First-principles data

KPb2Cl5 (P2_1/c)
functional: optB86b-vdW
remark: it relaxed far from the starting structure; without LO-TO splitting
ω_max(Γ): 215 1/cm

NaCl-type NaBr
functional: HSE06+D3
zone-centre transverse optical phonon frequency: 155 1/cm
measured: zone-centre TO phonon = 132.7 cm⁻¹

L12 Pd3Sn (Pm-3m)
functional: HSEsol
lattice constant a: 3.955 Å
measured: a = 3.976 Å (L1_2)

FeAl2O4 (Fd-3m)
functional: BEEF-vdW
formation energy per atom: -2.44 eV/atom
measured: formation enthalpy = -470 kcal/mol (298 K)